DFT results

| Compound | Symmetry | Method | Result |
|---|---|---|---|
| rhombohedral intermetallic Ca4MgZn2 | R-3m, no. 166 | r²SCAN | volume 29 Å³ per atom |
| orthorhombic cesium thallium calcium chloride (CsTl2CaCl5) | Immm, no. 71 | r²SCAN+rVV10 | electron density of states mass 2.9 m_e; effective density of conduction states at 300 K 1.2e+20 per cm³; distance to the next conduction band 0.18 eV; hole mass 0.96 m_e; hole density of states mass 1.3 m_e; effective density of valence states at 300 K 3.9e+19 per cm³ |
| BaMg4Zn9 | I4/mcm | r²SCAN | resistivity times mean free path along worst axis 37.8 ×10⁻¹⁶ Ω m² |
| tetragonal praseodymium cobalt silicide (PrCoSi) | P4/nmm, no. 129 | r²SCAN | interband ε2 (3 eV) 13; interband ε2 (5 eV) 9.7 |
| triclinic BaGeB2S6 | P1, no. 1 | r²SCAN | mean electron mass 1.40 electron masses |
| orthorhombic Sr2AgGeSi2 | Fmmm, no. 69 | r²SCAN | volume 24 Å³ per atom |
| monoclinic silver bismuth scandium selenide (Ag2BiScSe4) | P2/m, no. 10 | r²SCAN | energy above hull 35 meV/atom; cohesive energy 3.54 eV/atom; density 6.93 g/cm³; formation energy with spin-orbit coupling -0.730 eV/atom |
| monoclinic Ge2BrF4 | C2, no. 5 | r²SCAN+rVV10 | mean electron mass 0.79 electron masses |
| monoclinic tantalum molybdenum sulfide (TaMoS4) | Cm, no. 8 | r²SCAN+rVV10 | hole density of states mass 3.3 m_e; effective density of valence states at 300 K 1.5e+20 per cm³; distance to the next valence band of its spin 0.28 eV |
| tetragonal intermetallic Ba2Ru2Ga5 | P4/mmm, no. 123 | r²SCAN | bulk modulus 56 GPa |
| monoclinic intermetallic Mg3Ag8 | C2/m, no. 12 | r²SCAN | interband ε2 (3 eV) 6.7; interband ε2 (5 eV) 3.4 |
| hexagonal intermetallic Ba3Sr3InGa2 | P-62m, no. 189 | r²SCAN | field gradient Vzz (Ga) 6.54 ×10²¹ V/m²; field gradient's asymmetry (Ga) 0.85; quadrupole coupling size (Ga) 27.0 MHz; highest NQR line (Ga) 15.1 MHz |
| orthorhombic titanium indium silicide (Ti5In2Si2) | Cmce, no. 64 | r²SCAN | unscreened plasma energy of free electrons 2.13 eV; least unscreened plasma energy over polarisations 1.42 eV; lowest plasmon 16.25 eV; sunlight absorbed by an opaque piece 46 %; daylight through a 10 nm film 24 %; width of hyperbolic range 0.00 eV |
| rhombohedral intermetallic YRh2PdGa4 | R-3m, no. 166 | r²SCAN | states at the Fermi level 0.43 per eV per atom |
| cubic Ba8CaB6N12 | Pm-3m, no. 221 | r²SCAN with spin–orbit coupling | valence spin splitting 0.00 meV; valence spin splitting coefficient α 0.00 eV Å; conduction spin splitting 0.00 meV; conduction spin splitting coefficient α 0.00 eV Å |
| orthorhombic calcium gallium phosphide (Ca5Ga2P6) | Pbam, no. 55 | r²SCAN | energy of formation -1.1 eV per atom |